Calculations on Ba<sub>6</sub>As<sub>2</sub>SeS [P2<sub>1</sub>/c] with r²SCAN+rVV10 yield a mean Bader effective charge Q<sub>B</sub> of Ba of 1.18 e, a mean Bader effective charge Q<sub>B</sub> of As of -1.91 e, a mean Bader effective charge Q<sub>B</sub> of Se of -1.48 e and a mean Bader effective charge Q<sub>B</sub> of S of -1.50 e.
With r2SCAN, we obtain for CaPd<sub>6</sub>Bi<sub>4</sub> [P-6m2] a mean Bader effective charge Q<sub>B</sub> of Ca of 1.42 e, a mean Bader effective charge Q<sub>B</sub> of Pd of -0.36 e and a mean Bader effective charge Q<sub>B</sub> of Bi of 0.19 e.
With r2SCAN, we obtain for Ta<sub>2</sub>NiAl<sub>3</sub> [R-3m] a mean Bader effective charge Q<sub>B</sub> of Ta of 0.29 e, a mean Bader effective charge Q<sub>B</sub> of Ni of -3.54 e and a mean Bader effective charge Q<sub>B</sub> of Al of 0.99 e.
With r²SCAN+rVV10, we obtain for NaSbPo2 [C2/c] a mean Bader effective charge Q<sub>B</sub> of Na of 0.83 e, a mean Bader effective charge Q<sub>B</sub> of Sb of 0.34 e and a mean Bader effective charge Q<sub>B</sub> of Po of -0.59 e.
Calculations on WMo<sub>2</sub>O<sub>6</sub> [P4<sub>2</sub>/mnm] with r²SCAN+U yield a mean Bader effective charge Q<sub>B</sub> of W of 3.21 e, a mean Bader effective charge Q<sub>B</sub> of Mo of 2.05 e and a mean Bader effective charge Q<sub>B</sub> of O of -1.22 e.
With r2SCAN, we obtain for Tl2B4O7 [P-1] a mean Bader effective charge Q<sub>B</sub> of Tl of 0.79 e, a mean Bader effective charge Q<sub>B</sub> of B of 2.43 e and a mean Bader effective charge Q<sub>B</sub> of O of -1.61 e.
Calculations on CsBaUCl6 [P-31c] with r²SCAN+U yield a mean Bader effective charge Q<sub>B</sub> of Cs of 0.90 e, a mean Bader effective charge Q<sub>B</sub> of Ba of 1.63 e, a mean Bader effective charge Q<sub>B</sub> of U of 2.14 e and a mean Bader effective charge Q<sub>B</sub> of Cl of -0.78 e.
With r2SCAN, we obtain for dicalcium silicate (Ca<sub>2</sub>SiO<sub>4</sub>) [P2<sub>1</sub>/m] a mean Bader effective charge Q<sub>B</sub> of Ca of 1.61 e, a mean Bader effective charge Q<sub>B</sub> of Si of 3.29 e and a mean Bader effective charge Q<sub>B</sub> of O of -1.63 e.